Crystal & Case & Theory & Remark & Calculated Ē_IB,maj − E_VBM of the lowest in-gap impurity band [eV] & Calculated lower band edge of the lowest impurity band in the majority-spin channel inside the gap, above the valence-band top [eV] & Calculated E_top − E_VBM of the lowest majority-spin in-gap impurity band [eV] & Occupancy of the lowest majority-spin impurity band in the band gap [%] & Tl site-projected fraction of the lowest majority-channel impurity band in the gap [%] & Share of the lowest majority-spin impurity band in the gap residing on Tl's neighboring atoms [%] \\
\hline
3C-SiC crystal (F-43m) with 1.5×10²¹ thallium atoms per cubic centimeter incorporated on 3.12% of its carbon sites & periodically doped with neutral impurities, r2SCAN cell parameters from before doping, excluding SOC & TASK on r2SCAN geometries & not checked against measurements & 1.47 & 1.31 & 1.81 & 100 & 31 & 25 \\